DFT results

Crystal & Case & Theory & Remark & Bader charge on the reacting Hf atom in the transition state [e] & Bader charge on the reacting O atom in the transition state [e] \\
\hline
bare Cu(111) & reaction Hf(OtBu)4 → Hf(OtBu)3* + OtBu* (Hf(OtBu)4 = tetrakis(tert-butoxo)hafnium) at a full inhibitor layer of acetylacetone (enol) (bound by Hacac → C5H7O2* + ½ H2; 2.7 per nm²), less one molecule per cell,, 1.48 nm² cell & r2SCAN+rVV10 & an unconfirmed saddle; the inhibitors move aside, over an unknown barrier & 2.70 & -1.13 \\